1. ScMn6Sn4Ge2 in Amm2, orthorhombic, tin-119 Mössbauer spectra: r²SCAN ⟨δ⟩ relative to CaSnO3 or SnO2 1.81 mm/s
2. In3Sn3Bi in P-1, 119Sn Mössbauer spectrum: r²SCAN ⟨δ⟩ relative to CaSnO3 or SnO2 2.60 mm/s
3. La2AgZn3Sn4 in P-4m2, tetragonal, tin-119 Mössbauer spectra: r²SCAN ⟨δ⟩ relative to CaSnO3 or SnO2 1.94 mm/s
4. BaSn2O3 in C2/m, 119Sn Mössbauer spectrum: r2SCAN+rVV10 ⟨δ⟩ relative to CaSnO3 or SnO2 2.30 mm/s
5. Ca4GaSn3 in Pmm2, 119Sn Mössbauer spectrum: r²SCAN ⟨δ⟩ relative to CaSnO3 or SnO2 1.94 mm/s
6. BaSn4(PO4)6 in R-3, rhombohedral, tin-119 Mössbauer spectra: r²SCAN ⟨δ⟩ relative to CaSnO3 or SnO2 -0.29 mm/s
7. Yb4Mn2Sn5 in C2/m, 119Sn Mössbauer spectrum: r²SCAN ⟨δ⟩ relative to CaSnO3 or SnO2 1.93 mm/s
8. La2PdCu3Sn4 in P-4m2, 119Sn Mössbauer spectrum: r²SCAN ⟨δ⟩ relative to CaSnO3 or SnO2 1.83 mm/s
9. SrRu3Sn6 in Cmcm, orthorhombic, tin-119 Mössbauer spectra: r²SCAN ⟨δ⟩ relative to CaSnO3 or SnO2 1.99 mm/s
10. ordered Sr0.75Ca0.25SnO3 in Pm, monoclinic, tin-119 Mössbauer spectra: r²SCAN ⟨δ⟩ relative to CaSnO3 or SnO2 0.06 mm/s
11. ordered Rb0.5K0.5SnAs in P3m1, trigonal, tin-119 Mössbauer spectra: r2SCAN+rVV10 ⟨δ⟩ relative to CaSnO3 or SnO2 2.37 mm/s
12. Yb4Cu2Sn5 in Pmmn, orthorhombic, tin-119 Mössbauer spectra: r²SCAN ⟨δ⟩ relative to CaSnO3 or SnO2 1.96 mm/s
13. BaMgSn3 in I4mm, 119Sn Mössbauer spectrum: r²SCAN ⟨δ⟩ relative to CaSnO3 or SnO2 2.31 mm/s
14. ordered Ba0.5Sr1.5Sn in Pmc2_1, orthorhombic, tin-119 Mössbauer spectra: r²SCAN ⟨δ⟩ relative to CaSnO3 or SnO2 1.85 mm/s
15. Pd15PtSn4 in P4/mmm, 119Sn Mössbauer spectrum: r²SCAN ⟨δ⟩ relative to CaSnO3 or SnO2 1.63 mm/s
16. Mg2NiIr3Sn4 in P-4m2, tetragonal, tin-119 Mössbauer spectra: r²SCAN ⟨δ⟩ relative to CaSnO3 or SnO2 1.52 mm/s